Simulation summary

According to r2SCAN meta-GGA, Ca₄MnO₅ (I4/m) has a shear modulus of 77 GPa and a Young's modulus of 192 GPa.

According to r2SCAN meta-GGA, Sc₃AlO (Pm3̄m) has a shear modulus of 70 GPa and a Young's modulus of 174 GPa.

At the r2SCAN meta-GGA level, Zr₃Si₂ (P4/mbm) shows a shear modulus of 95 GPa and a Young's modulus of 231 GPa.

According to r2SCAN+rVV10, Sc₃SbSe₂ (C2/c) has a shear modulus of 47 GPa and a Young's modulus of 119 GPa.

At the r2SCAN meta-GGA level, SmNi₄As₂ (P4₂/mnm) shows a shear modulus of 69 GPa and a Young's modulus of 180 GPa.

At the r2SCAN meta-GGA level, ThCo₂Sn₂ (P4/nmm) shows a shear modulus of 39 GPa and a Young's modulus of 103 GPa.

According to r2SCAN meta-GGA, LuNi₄As₂ (P4₂/mnm) has a shear modulus of 68 GPa and a Young's modulus of 179 GPa.

At the r2SCAN+rVV10 level, InGaSe₃ (P6₁) shows a shear modulus of 18 GPa and a Young's modulus of 46 GPa.

At the r2SCAN meta-GGA level, Sc₅Ir₃ (P6₃/mcm) shows a shear modulus of 30 GPa and a Young's modulus of 82 GPa.

At the r2SCAN meta-GGA level, Sr₆PdAu₂ (Pnnm) shows a shear modulus of 9 GPa and a Young's modulus of 24 GPa.

At the r2SCAN+rVV10 level, Mg₂Ge₂AsP₃ (C2) shows a shear modulus of 33 GPa and a Young's modulus of 85 GPa.

According to r2SCAN meta-GGA, monoclinic SrBiO₃ has a shear modulus of 56 GPa and a Young's modulus of 145 GPa.